## ZrNb₃CN₃ (112̄0) surface (#156), film thickness 7.6 Å
MS-B86bl results
electron work function: 3.71 eV

## Ta₂NbMo₈ (100) surface (#12), film thickness 7.8 Å
HSE12s results
electron work function: 4.10 eV

## Sc₂SbSe (112̄0) surface (#187), film thickness 9.8 Å
mBEEF results
electron work function: 3.99 eV

## Ca₂Fe₂Ge₂N (010) surface (#12), film thickness 7.9 Å
WC results
electron work function: 3.42 eV

## SrZnSi (112̄0) surface (#194), film thickness 6.4 Å
r²SCAN results
electron work function: 3.65 eV

## FeAlGe (P4/nmm), (001) surface, 10.9 Å film
r²SCAN results
electron work function: 4.03 eV

## MnFe₂CoPt₂ (110) surface (#99), film thickness 5.6 Å
GGA-PBEsol results
electron work function: 4.97 eV

## Pd8Ga2Ge (Immm), (010) surface, 10.5 Å film
HSEsol results
electron work function: 4.95 eV

## Sn3Se4 (C2/m), (001) surface, 18.6 Å film
GGA-PBEsol results
electron work function: 4.98 eV

## Ti₃Co (100) surface (#44), film thickness 8.6 Å
HSE results
electron work function: 3.42 eV

## Pt₇SnSb₂ (100) surface (#139), film thickness 7.9 Å
r2SCAN+SOC results
electron work function: 4.71 eV

## Au₂Cu₂Sn₃Bi (112̄0) surface (#156), film thickness 8.6 Å
HSE results
electron work function: 4.48 eV

## La2NTe (P4/nmm), (100) surface, 9.4 Å film
r²SCAN results
electron work function: 2.39 eV

## Sr₃Ca₄ (001) surface (#139), film thickness 15.1 Å
r2SCAN+rVV10 results
electron work function: 2.61 eV

## V₂CrS₆ (#12), free-standing 2D crystal, 1 layer thick
DFT-LDA results
remark: doubtful
electron work function: 5.76 eV

## NbAu₂ (112̄0) surface (#191), film thickness 11.6 Å
HSE results
electron work function: 4.98 eV